Computed values

Trimethylaluminium adsorbed on a full inhibitor layer of aniline (bound by aniline + OH* → C6H6N* + H2O; 4.5 per nm²) on amorphous Al2O3 with 7.2 OH per 100 Å² of surface (supercell area 1.11 nm², p_gas = 10 Pa) was studied in transition-state theory on optB88-vdW//r2SCAN+rVV10 (remark: not checked against measurements; one patch of a glass that a learned potential made; the slab has a lower form; with estimated vibrations), where its base-10 logarithm of the equilibrium fractional coverage of the intact adsorbate at 250 °C, without reactions equals -11.9.
Within transition-state theory on optB88-vdW//r2SCAN+rVV10, Mo(CO)6 adsorbed on a full inhibitor layer of butanoic acid (bound by nPrCOOH + OH* → C4H7O2* + H2O; 3.4 per nm²), less one molecule per cell, on amorphous SiO2 with 4.1 OH per 100 Å² of surface (supercell area 1.45 nm², p_gas = 10 Pa) (remark: not checked against measurements; one patch of a glass that a learned potential made; the slab has a lower form; with estimated vibrations) is found to have a base-10 logarithm of the equilibrium fractional coverage of the intact adsorbate at 250 °C, without reactions of -4.8.
Within transition-state theory on rev-vdW-DF2//r2SCAN+rVV10, tetrakis(tert-butoxo)hafnium adsorbed on a full inhibitor layer of butylphosphonic acid (bound by BuPO3H2 + OH* → PC4H10O3* + H2O; 3.3 per nm²) on amorphous HfO2 with 6.7 OH per nm² (1.19 nm² cell, gas at 10 Pa) (remark: not checked against measurements; crowded by its periodic images; one patch of a glass that a learned potential made; with estimated vibrations) is found to have a base-10 logarithm of the equilibrium fractional coverage of the intact adsorbate at 250 °C, without reactions of -9.4.
HfCl4 adsorbed on a full inhibitor layer of HCOOH (bound by HCOOH → CHO2* + ½ H2; 6.7 per nm²), less one molecule per cell, on bare copper(111) (supercell area 1.48 nm², p_gas = 10 Pa) was studied in transition-state theory on optB88-vdW//r2SCAN+rVV10 (remark: not checked against measurements; with estimated vibrations), where its base-10 logarithm of the equilibrium fractional coverage of the intact adsorbate at 250 °C, without reactions equals 0.0.
Within transition-state theory on optB88-vdW//r2SCAN+rVV10, HfCl4 adsorbed on a full inhibitor layer of aniline (bound by aniline → C6H6N* + ½ H2; 2.6 per nm²) on bare Mo(110) (1.54 nm² cell, gas at 10 Pa) (remark: not checked against measurements; with estimated vibrations) is found to have a base-10 logarithm of the equilibrium fractional coverage of the intact adsorbate at 250 °C, without reactions of -7.4.
Bis(ethylcyclopentadienyl)ruthenium adsorbed on a full inhibitor layer of C6H6 (bound by C6H6 → C6H6*; 2.5 per nm²), less one molecule per cell, on bare ruthenium(0001) (supercell area 1.57 nm², p_gas = 10 Pa) was studied in transition-state theory on r2SCAN+rVV10 (remark: not checked against measurements; with estimated vibrations), where its base-10 logarithm of the equilibrium fractional coverage of the intact adsorbate at 250 °C, without reactions equals -6.0.
Mo(C6H6)2 adsorbed on Si(100)-(2×1), with one H on each dimer atom (1.18 nm² cell, gas at 10 Pa) was studied in transition-state theory on HSE06-D3(BJ)//r2SCAN+rVV10 (remark: not checked against measurements; a structure isn't fully relaxed), where its base-10 logarithm of the equilibrium fractional coverage of the intact adsorbate at 250 °C, without reactions equals -6.4.
Mo(CO)6 adsorbed on a full inhibitor layer of pyridine (bound by pyridine → C5H4N* + ½ H2; 4.7 per nm²) on bare tungsten(110) (supercell area 1.48 nm², p_gas = 10 Pa) was studied in transition-state theory on r2SCAN+rVV10 (remark: not checked against measurements; with estimated vibrations), where its base-10 logarithm of the equilibrium fractional coverage of the intact adsorbate at 250 °C, without reactions equals -9.1.
Bis(acetylacetonato)dioxomolybdenum adsorbed on a full inhibitor layer of acetic acid (bound by AcOH + NH2* → C2H3O2* + NH3; 4.3 per nm²), less one molecule per cell, on amorphous Si3N4 with 4.3 NH2 and 4.3 NH per nm² (1.16 nm² cell, gas at 10 Pa) was studied in transition-state theory on optB88-vdW//r2SCAN+rVV10 (remark: not checked against measurements; crowded by its periodic images; one patch of a glass that a learned potential made; the slab has a lower form; with estimated vibrations), where its base-10 logarithm of the equilibrium fractional coverage of the intact adsorbate at 250 °C, without reactions equals -2.7.
H2 adsorbed on a full inhibitor layer of bis(dimethylamino)dimethylsilane (bound by SiMe2(NMe2)2 + H* → SiC4H12N* + C2H7N; 2.3 per nm²) on hydroxylated monoclinic ZrO2 (-111) surface with a bridging OH density of 4.5 nm⁻² (supercell area 1.33 nm², p_gas = 10 Pa) was studied in transition-state theory on optB88-vdW//r2SCAN+rVV10 (remark: r2SCAN+rVV10 missed its lab check on layers' densities and losses), where its base-10 logarithm of the equilibrium fractional coverage of the intact adsorbate at 250 °C, without reactions equals -9.1.
Within transition-state theory on optB88-vdW//r2SCAN+rVV10, RuO4 adsorbed on a full inhibitor layer of 1,3-dimethylimidazol-2-ylidene (bound by IMe → C5H7N2* + ½ H2; 3.4 per nm²), less one molecule per cell, on bare TiN(100) surface (supercell area 1.78 nm², p_gas = 10 Pa) (remark: not checked against measurements; its electronic state is in doubt; with estimated vibrations) is found to have a base-10 logarithm of the equilibrium fractional coverage of the intact adsorbate at 250 °C, without reactions of 0.0.